Computed values

MS2 gives Ge substituting for Al in wurtzite AlN (P63mc) (1 in 18) a total spin magnetic moment of the cell of 0.926 μB and a largest atomic spin magnetic moment of 0.188 μB.
DFT (PBEsol) predicts that Al_Cd in CsNiCl3-type CsCdBr3 (1/6 substitution) has an energy of substitution of 0.63 eV.
DFT (PBE) gives InGaNAs (R3m) a unit cell dimension a of 3.810 Å and a lattice constant c of 18.75 Å.
r2SCAN meta-GGA predicts that Al4P3As (Cm) has a minimum atomic pair distance r_min of 2.361 Å.
DFT (PBE) predicts that a (11-20) slab of Ga5PAs4 (R3m) (4.0 Å thick) has a mean nearest-neighbour distance of 2.397 Å, a geometric slab thickness excluding atomic radii of 2.582 Å and a minimum atomic pair distance r_min of 2.311 Å.
DFT (PBE) predicts that a neutral In vacancy in InAlB2P4 (R3m) (32-atom cell, from the pure elements) has a formation energy E_f of -0.40 eV.
r2SCAN meta-GGA gives P substituting for Si (site 3 of 3) in GeSi3 (Pmma) (1 in 24) a unit cell dimension a of 3.875 Å, a b-axis lattice constant of 3.912 Å, a lattice constant c of 10.84 Å, a mean dopant-site bond length (CN = 4) of 2.343 Å and a change in cell volume per atom of -0.767 %.
r2SCAN meta-GGA gives neutral V_Ga in ScGaAl2P4 (P4/mmm) ((001)-oriented, in-plane biaxial strain of +3%, supercell size 32 atoms) an avg. 1NN radial relaxation around the defect (+ outward, − inward) of 0.080 Å and a displacement d_max of the most displaced host atom of 0.148 Å.
DFT-LDA predicts that a 2D form of NbMoS4 (Pmma) (2 layers thick) has a workfunction of 6.34 eV.
r²SCAN+D3(BJ) predicts that ZrCl4 (P-1) has a calculated largest spacing between adjacent energy levels near the Fermi level of 3.963 eV and a calculated ε(lowest unoccupied) − ε(highest occupied) of 3.963 eV.
DFT (PBE) predicts that TiSeTe (P-6m2) has a near-Fermi-level density of states (DOS, window half-width ≈ 0.4 eV) of 0.664 states/eV per atom.
HSE06@PBE gives neutral Se_i in W5S6Se4 (Cm) (periodic cell with 30 atoms) a calculated largest spacing between adjacent energy levels near the Fermi level of 1.433 eV and a calculated ε(lowest unoccupied) − ε(highest occupied) of 1.433 eV.
BLYP predicts that a (100) slab of Li2Mg (Cmcm) (9.8 Å thick) has a workfunction of 2.53 eV.
RPBE gives a neutral Al vacancy (next to 11 Al, 2 Cu and 2 Pt) in PtCu3Al8 (C222) (36-atom cell) a near-Fermi-level density of states (DOS, window half-width ≈ 0.4 eV) of 0.376 states/eV per atom.
DFT (PBEsol) predicts that ScGaO3 (C2/m) has a Debye characteristic temperature from elastic data of 551.1 K.
DFT (PBE) gives MgZnBi4O12 (Pm) (remark: doubtful: it includes the strain energy of another functional's geometry) a ΔH_f of -0.97 eV/atom.